DFT results

At the HSE06 on r²SCAN geometries level, an O atom (bonded to 1 In, 1 Ga and 2 Zn; 2.55 Å from the defect) at an O vacancy (charge +2; the missing O was bonded to 2 In and 2 Zn; nearest metals Zn at 2.0 Å, In at 2.2 Å, In at 2.5 Å, Zn at 2.6 Å and Ga at 3.1 Å) in InGaZnO4 with an amorphous structure (remark: such values missed their lab check; a learned potential made the glass; includes a lasting rearrangement of the glass) shows a ¹⁷O quadrupole coupling C_Q (eQV_zz/h) of 1.33 MHz.

According to HSE06 on r²SCAN geometries, an O atom (bonded to 1 In and 3 Zn; 3.10 Å from the defect) at an O vacancy (charge 0; the missing O was bonded to 1 In and 3 Zn; nearest metals In at 1.7 Å, Zn at 1.8 Å, Zn at 1.9 Å, Zn at 2.3 Å and Zn at 3.4 Å) in amorphous InZnO_x (In/Zn = 1/3) (remark: such values missed their lab check; a learned potential made the glass) has a ¹⁷O quadrupole coupling C_Q (eQV_zz/h) of 4.18 MHz.

According to r2SCAN, an O atom (bonded to 4 In; 2.90 Å from the defect) at an O vacancy (charge +2; the missing O was bonded to 4 In; nearest metals In at 2.0 Å, In at 2.1 Å, In at 2.3 Å, In at 2.6 Å and In at 3.4 Å) in amorphous InZnO_x (In/Zn = 2/1) (remark: such values missed their lab check; a learned potential made the glass) has a ¹⁷O quadrupole coupling C_Q (eQV_zz/h) of 1.78 MHz and an electric field gradient asymmetry parameter of 0.70.

At the LAK on r²SCAN geometries level, an O atom (bonded to 1 In and 2 Zn; 2.69 Å from the defect) at interstitial H (charge -1; as a hydroxyl; nearest metals Zn at 2.3 Å, Zn at 2.6 Å, Zn at 2.6 Å, Zn at 2.6 Å and Zn at 2.7 Å) in amorphous InZnO_x (In/Zn = 1/2) (remark: such values missed their lab check; a learned potential made the glass; it may ionize in a larger cell; metals trap two of the electrons, and in HSE06 such forms are almost never as stable as charge +1) shows a ¹⁷O quadrupole coupling C_Q (eQV_zz/h) of 3.48 MHz.

According to r2SCAN, an O atom (bonded to 3 Ga; 3.44 Å from the defect) at an O vacancy (charge +2; the missing O was bonded to 1 In and 2 Ga; nearest metals Ga at 1.7 Å, Ga at 2.1 Å, In at 2.8 Å, Zn at 3.0 Å and Ga at 3.4 Å) in amorphous In-Ga-Zn oxide (In:Ga:Zn = 1:4:1) (remark: such values missed their lab check; a learned potential made the glass) has a ¹⁷O quadrupole coupling C_Q (eQV_zz/h) of 6.20 MHz and an electric field gradient asymmetry parameter of 0.12.

At the r2SCAN level, an O atom (bonded to 2 In, 1 Ga and 1 Zn; 3.96 Å from the defect) at interstitial H (charge +1; as a hydroxyl; nearest metals Ga at 2.3 Å, Zn at 2.6 Å, Ga at 2.9 Å, In at 3.1 Å and Ga at 3.2 Å) in amorphous In-Ga-Zn oxide (In:Ga:Zn = 2:2:1) (remark: such values missed their lab check; a learned potential made the glass; includes a lasting rearrangement of the glass) shows a ¹⁷O quadrupole coupling C_Q (eQV_zz/h) of 2.51 MHz and an electric field gradient asymmetry parameter of 0.63.

At the LAK on r²SCAN geometries level, an O atom (bonded to 2 Ga and 1 Zn; 1.90 Å from the defect) at interstitial H (charge +1; as a hydroxyl; nearest metals Ga at 2.5 Å, Zn at 2.6 Å, Zn at 2.6 Å, Ga at 2.7 Å and In at 2.7 Å) in non-crystalline In–Ga–Zn oxide with [In]:[Ga]:[Zn] = 1:1:2 (remark: such values missed their lab check; a learned potential made the glass) shows a ¹⁷O quadrupole coupling C_Q (eQV_zz/h) of 4.24 MHz.

According to LAK on r²SCAN geometries, an O atom (bonded to 2 In and 1 Ga; 3.14 Å from the defect) at interstitial H (charge -1; as a hydroxyl; nearest metals Ga at 2.4 Å, In at 2.5 Å, In at 2.6 Å, Zn at 2.7 Å and In at 3.0 Å) in non-crystalline In–Ga–Zn oxide with [In]:[Ga]:[Zn] = 2:1:1 (remark: such values missed their lab check; a learned potential made the glass; it may ionize in a larger cell; metals trap two of the electrons, and in HSE06 such forms are almost never as stable as charge +1) has a ¹⁷O quadrupole coupling C_Q (eQV_zz/h) of 4.79 MHz.

At the HSE06 on r²SCAN geometries level, an O atom (bonded to 1 In and 2 Ga; 2.83 Å from the defect) at an O vacancy holding one H (charge +1; as H on metal; the missing O was bonded to 3 Ga; nearest metals Ga at 1.8 Å, Ga at 2.2 Å, Ga at 2.3 Å, Ga at 2.8 Å and Ga at 3.4 Å) in amorphous In-Ga oxide (In:Ga = 1:5) (remark: such values missed their lab check; a learned potential made the glass; the sign means little, as η is near 1) shows a ¹⁷O quadrupole coupling C_Q (eQV_zz/h) of 5.92 MHz.

At the HSE06 on r²SCAN geometries level, an O atom (bonded to 3 In and 1 Ga; 3.21 Å from the defect) at an O vacancy (charge +2; the missing O was bonded to 2 In and 1 Ga; nearest metals In at 2.0 Å, In at 2.4 Å, Ga at 2.6 Å, Ga at 3.0 Å and Ga at 3.4 Å) in non-crystalline In–Ga–Zn oxide with [In]:[Ga]:[Zn] = 3:2:1 (remark: such values missed their lab check; a learned potential made the glass) shows a ¹⁷O quadrupole coupling C_Q (eQV_zz/h) of 3.08 MHz.

At the r2SCAN level, an O atom (bonded to 3 In and 1 Ga; to 2 In and 1 Ga without the defect; 3.86 Å from the defect) at interstitial H (charge -1; as a hydroxyl; nearest metals Ga at 2.5 Å, In at 2.6 Å, In at 2.9 Å, Ga at 3.0 Å and In at 3.1 Å) in amorphous InGaO_x (In/Ga = 3/1) (remark: such values missed their lab check; a learned potential made the glass; metals trap two of the electrons, and in HSE06 such forms are almost never as stable as charge +1; the sign means little, as η is near 1) shows a ¹⁷O quadrupole coupling C_Q (eQV_zz/h) of -3.45 MHz and an electric field gradient asymmetry parameter of 0.94.

At the HSE06 on r²SCAN geometries level, an O atom (bonded to 1 In and 3 Zn; 3.09 Å from the defect) at an O vacancy holding one H (charge -1; as H on metal; the missing O was bonded to 1 In, 1 Ga and 2 Zn; nearest metals Zn at 2.0 Å, In at 2.1 Å, Zn at 2.3 Å, Ga at 2.4 Å and Zn at 2.9 Å) in non-crystalline In–Ga–Zn oxide with [In]:[Ga]:[Zn] = 5:1:6 (remark: such values missed their lab check; a learned potential made the glass; it may ionize in a larger cell; metals trap two of the electrons, and in HSE06 such forms are almost never as stable as charge +1) shows a ¹⁷O quadrupole coupling C_Q (eQV_zz/h) of 3.08 MHz.

At the HSE06 on r²SCAN geometries level, an O atom (bonded to 3 In and 1 Zn; 3.53 Å from the defect) at an O vacancy (charge +2; the missing O was bonded to 2 In, 1 Ga and 1 Zn; nearest metals In at 2.1 Å, In at 2.3 Å, Ga at 2.4 Å, Zn at 2.9 Å and Ga at 3.3 Å) in non-crystalline In–Ga–Zn oxide with [In]:[Ga]:[Zn] = 3:1:2 (remark: such values missed their lab check; a learned potential made the glass; includes a lasting rearrangement of the glass) shows a ¹⁷O quadrupole coupling C_Q (eQV_zz/h) of 2.70 MHz.

At the r2SCAN level, an O atom (bonded to 2 In and 1 Zn at 1.93 to 2.13 Å) in amorphous InZnO_x (In/Zn = 1/1) (defect-free, melt-quenched sample 3) (remark: such values missed their lab check; a learned potential made the glass) shows a ¹⁷O quadrupole coupling C_Q (eQV_zz/h) of 5.27 MHz and an electric field gradient asymmetry parameter of 0.62.

At the r2SCAN level, an O atom (bonded to 2 In and 1 Ga; 3.31 Å from the defect) at interstitial H (charge -1; as a hydroxyl; nearest metals Zn at 2.4 Å, Zn at 2.5 Å, In at 2.6 Å, In at 2.6 Å and In at 2.7 Å) in non-crystalline In–Ga–Zn oxide with [In]:[Ga]:[Zn] = 2:1:3 (remark: such values missed their lab check; a learned potential made the glass; metals trap two of the electrons, and in HSE06 such forms are almost never as stable as charge +1; includes a lasting rearrangement of the glass) shows a ¹⁷O quadrupole coupling C_Q (eQV_zz/h) of 4.72 MHz and an electric field gradient asymmetry parameter of 0.36.

According to LAK on r²SCAN geometries, an O atom (bonded to 1 In, 1 Ga and 1 Zn at 1.87 to 2.20 Å) in amorphous In-Ga-Zn oxide (In:Ga:Zn = 1:3:6) (defect-free, quenched sample 2) (remark: such values missed their lab check; a learned potential made the glass) has a ¹⁷O quadrupole coupling C_Q (eQV_zz/h) of 3.94 MHz.

At the HSE06 on r²SCAN geometries level, an O atom (bonded to 3 In; to 3 In and 1 Zn without the defect; 2.69 Å from the defect) at interstitial H (charge -1; as H on metal; nearest metals Zn at 1.6 Å, In at 1.9 Å, In at 2.4 Å, In at 3.1 Å and In at 3.2 Å) in amorphous In-Ga-Zn oxide (In:Ga:Zn = 4:2:3) (remark: such values missed their lab check; a learned potential made the glass; usually not the lowest form at this charge; includes a lasting rearrangement of the glass; the sign means little, as η is near 1) shows a ¹⁷O quadrupole coupling C_Q (eQV_zz/h) of -3.97 MHz.

At the r2SCAN level, an O atom (neighbours Ga at 1.82 Å (which has 4 O), Zn at 1.97 Å (4 O), In at 2.15 Å (6 O); 2.62 Å from the defect) at an O vacancy holding one H (charge -1; as H on metal; the missing O was bonded to 1 In, 1 Ga and 1 Zn; nearest metals In at 2.0 Å, Zn at 2.1 Å, Ga at 2.6 Å, Ga at 3.2 Å and Zn at 3.5 Å) in non-crystalline In–Ga–Zn oxide with [In]:[Ga]:[Zn] = 1:2:1 (remark: such values missed their lab check; a learned potential made the glass; metals trap two of the electrons, and in HSE06 such forms are almost never as stable as charge +1; includes a lasting rearrangement of the glass; the sign means little, as η is near 1) shows a ¹⁷O quadrupole coupling C_Q (eQV_zz/h) of 3.74 MHz and an electric field gradient asymmetry parameter of 0.99.

According to LAK on r²SCAN geometries, an O atom (bonded to 3 Ga; 2.72 Å from the defect) at interstitial H (charge -1; as H on metal; nearest metals Ga at 1.5 Å, Ga at 3.0 Å, Ga at 3.1 Å, Ga at 3.1 Å and Ga at 3.2 Å) in Ga2O3 with an amorphous structure (remark: such values missed their lab check; a learned potential made the glass; usually not the lowest form at this charge) has a ¹⁷O quadrupole coupling C_Q (eQV_zz/h) of 4.33 MHz.

According to HSE06 on r²SCAN geometries, an O atom (bonded to 3 In and 1 Zn; 3.45 Å from the defect) at interstitial H (charge +1; as a hydroxyl; nearest metals Zn at 2.2 Å, Zn at 2.3 Å, In at 2.7 Å, In at 2.7 Å and In at 2.8 Å) in non-crystalline In–Ga–Zn oxide with [In]:[Ga]:[Zn] = 4:1:1 (remark: such values missed their lab check; a learned potential made the glass; includes a lasting rearrangement of the glass) has a ¹⁷O quadrupole coupling C_Q (eQV_zz/h) of 1.85 MHz.

According to LAK on r²SCAN geometries, an O atom (bonded to 2 Ga and 1 Zn; 3.61 Å from the defect) at interstitial H (charge +1; as a hydroxyl; nearest metals Ga at 2.4 Å, Ga at 2.6 Å, Zn at 2.6 Å, Zn at 2.6 Å and Zn at 2.6 Å) in amorphous GaZnO_x (Ga/Zn = 1/1) (remark: such values missed their lab check; a learned potential made the glass; includes a lasting rearrangement of the glass) has a ¹⁷O quadrupole coupling C_Q (eQV_zz/h) of 5.19 MHz.

At the LAK on r²SCAN geometries level, an O atom (bonded to 1 In, 1 Ga and 2 Zn; 3.08 Å from the defect) at interstitial H (charge -1; as a hydroxyl; nearest metals Zn at 2.3 Å, Ga at 2.4 Å, Ga at 2.4 Å, In at 2.8 Å and In at 3.2 Å) in non-crystalline In–Ga–Zn oxide with [In]:[Ga]:[Zn] = 1:3:2 (remark: such values missed their lab check; a learned potential made the glass; metals trap two of the electrons, and in HSE06 such forms are almost never as stable as charge +1; includes a lasting rearrangement of the glass) shows a ¹⁷O quadrupole coupling C_Q (eQV_zz/h) of 3.03 MHz.

At the r2SCAN level, an O atom (bonded to 1 In and 3 Zn; 3.80 Å from the defect) at an O vacancy holding two H (charge +2; as one H on metal and a hydroxyl; the missing O was bonded to 4 Zn; nearest metals Zn at 2.0 Å, Zn at 2.3 Å, Zn at 2.3 Å, Zn at 2.3 Å and Zn at 3.5 Å) in amorphous In-Ga-Zn oxide (In:Ga:Zn = 1:1:4) (remark: such values missed their lab check; a learned potential made the glass) shows a ¹⁷O quadrupole coupling C_Q (eQV_zz/h) of -2.43 MHz and an electric field gradient asymmetry parameter of 0.78.

According to r²SCAN with semicore states, an O atom (bonded to 1 In, 1 Ga and 2 Zn at 1.80 to 2.22 Å) in amorphous In-Ga-Zn oxide (In:Ga:Zn = 5:1:3) (defect-free, quenched sample 2) (remark: such values missed their lab check; a learned potential made the glass) has a ¹⁷O quadrupole coupling C_Q (eQV_zz/h) of -2.49 MHz.